CaTa2O6 in Pmn21 by r2SCANh, of the electrons alone, at long wavelengths => double refraction 0.047, refractive index 2.138
SnLa₂Te in P4/mmm, #123, spin-orbit: if heavy by Ziman's formula (on r2SCAN's electron-phonon coupling, with PBEsol's spin-orbit correction) => relative increase in electron-phonon resistivity with temperature at 300 K in r²SCAN (spin-orbit correction included, if any) 0.348 % per K
InTl₃Se₄ in I4̄2m, #121, temperature: 300 by derived from AMSET without the carriers' screening of phonons (r2SCAN's bands fitted to HSE06's, with spin-orbit coupling), and from the phonons' Boltzmann equation (r2SCAN+rVV10) => n-type zT_max at 600 K with κ_lat extrapolated from 300 K 1.24
GaHg₂MgCuTe₅ in C222₁, #20, temperature: 300 by Boltzmann equation in r2SCAN+rVV10 => κl,avg (300 K, phonon BTE, r2SCAN) 0.62 W/m·K, r2SCAN BTE phonon thermal conductivity κph in the direction of poorest heat conduction at 300 K 0.35 W/m·K, κL,max/κL,min at 300 K (r2SCAN, BTE) 2.19, average frequency-normalised phonon broadening at 300 K from r2SCAN including dispersion interactions 4.5 %, r2SCAN BTE coherent share of κ_lat at 300 K 18.75 %
SbTe4 in R-3m by r2SCAN => current spin polarization (I_maj − I_min)/(I_maj + I_min) 0.00 %, lowest plasma frequency ωp along any direction 5.67 eV, highest Drude plasma frequency along any direction 6.44 eV, ρλ product 13.3 10⁻¹⁶ Ω m², best-axis ρλ product 12.5 10⁻¹⁶ Ω m², resistivity–mean free path product along the least favorable axis 15.2 10⁻¹⁶ Ω m²
Sc₂Li₂O in Fd3̄m, #227 by r2SCAN+rVV10 => ν_NQR of the highest-frequency ⁴⁵Sc line 14.39 MHz
bixbyite Sc₂O₃ by r2SCANh => total magnetic moment per atom 0.00 μB per atom
TiCaTeO₆ in P312, #149 by HSE06 => calculated direct band gap 4.71 eV, calculated electronic band gap Eg with SOC included 4.40 eV, density 4.48 g/cm3, E_hull (compound itself excluded from the hull) -26 meV/atom